At the mTASK level, Ba$_{4}$RhAsBrCl in P2/m (uniaxial strain ∥ [010]: +2%, transverse dimensions constant) shows a computed smallest direct gap of 2.032 eV.

According to r2SCAN meta-GGA, Ba$_{2}$CuO$_{3}$ in Immm (biaxially strained by -1.5% in the (001) plane) has a lowest optical phonon at the zone centre (negative if imaginary) of 89.59 cm⁻¹.

At the r2SCAN meta-GGA level, Na$_{3}$H$_{2}$F in Immm (pressure: 1.5 GPa) shows a lattice constant a of 3.288 Å, a lattice constant b of 4.639 Å, a lattice constant c of 9.878 Å, a density of 1.983 g/cm³, a mean distance to the nearest neighbour of 2.310 Å and a mean distance from the Na site to its 6 nearest neighbours of 2.324 Å.

According to HSE06 hybrid DFT, ScAu$_{4}$Sn in P6/mmm (lattice parameters set to YAu$_{4}$Sn values) has a computed band gap of 0.00 eV.

According to DFT (PBEsol), Ga$_{4}$AlBN$_{6}$ in R3 (pressure: 8 GPa) has a lowest optical phonon at the zone centre (negative if imaginary) of 160.8 cm⁻¹.

At the HSE06 hybrid DFT level, NiZrO$_{3}$ in R-3 (biaxially strained by +0.5% in the (10-10) plane) (remark: doubtful: the k-points may have missed a band edge, or a crossing of bands) shows a computed band gap of 4.77 eV.

According to DFT-LDA, Ti$_{4}$O$_{2}$PSe in P-6m2 has a volume of 12.1 Å³/atom.

According to PET-MAD-S 1.6 (machine-learned potential), MgIn$_{2}$Te$_{4}$ (magnesium indium telluride) in P-42m has a shear modulus (Hill average) of 14.53 GPa, a Young's modulus (Hill average) of 37.02 GPa, an elastic constant C11 of 40.82 GPa, an elastic constant C12 of 25.06 GPa, an elastic constant C13 of 19.96 GPa and an elastic constant C33 of 36.05 GPa.